Be2CoW in No. 99 by r2SCAN meta-GGA -> ΔH_f 0.0 eV per atom
SnZrMn2 in No. 225 by r2SCAN+rVV10 -> ΔH_f -0.2 eV per atom
Ag3BO3 in R32 by r2SCAN meta-GGA -> ΔH_f -1.0 eV per atom
Bi5TiY3 in No. 193 by r2SCAN meta-GGA -> ΔH_f -0.7 eV per atom
CrAg3O4F in No. 215 by r2SCAN meta-GGA -> ΔH_f -1.2 eV per atom
Fe2Na3O5 in No. 1 by r2SCAN meta-GGA -> ΔH_f -1.7 eV per atom
1:2 ordered perovskite Ta2CoBa3O9 by r2SCAN+U -> ΔH_f -3.2 eV per atom
CrMnNaF6 in No. 163 by DFT (PBE) -> ΔH_f -2.6 eV per atom